DFT results

Ca6As2PCl3 (C2/m) was studied in r2SCAN+rVV10, where its mean electron effective mass equals 0.48 electron masses.
PbMgHgF6 (No. 163) was studied in r²SCAN, where its mean electron effective mass equals 0.91 electron masses.
CsTaB2O6 (Pmn21) was studied in r²SCAN, where its mean electron effective mass equals 0.80 electron masses.
Co(CH4N2S)2(SCN)2 (P-1) was studied in r2SCAN+rVV10, where its mean electron effective mass equals 31.00 electron masses.
Within r2SCAN+rVV10, SnTeS4 (P2/m) is found to have a mean electron effective mass of 0.46 electron masses.
Within r2SCAN+rVV10, C12H22B12Cl12N4 (No. 2) is found to have a mean electron effective mass of 1.10 electron masses.
Within r2SCAN+rVV10, Rb4P2S6 (P21/c) is found to have a mean electron effective mass of 1.70 electron masses.
Ba(OH)F (No. 31) was studied in r²SCAN, where its mean electron effective mass equals 0.51 electron masses.
Co2OF3 (C2/m) was studied in r2SCAN+U, where its mean electron effective mass equals 8.00 electron masses.
Within r2SCAN+rVV10, C6H14Cl4N2Pd (P-1) is found to have a mean electron effective mass of 4.40 electron masses.
Within r²SCAN, Y3BiO6 (No. 36) is found to have a mean electron effective mass of 1.10 electron masses.
Within r²SCAN, CuScS2 (R3m) is found to have a mean electron effective mass of 0.81 electron masses.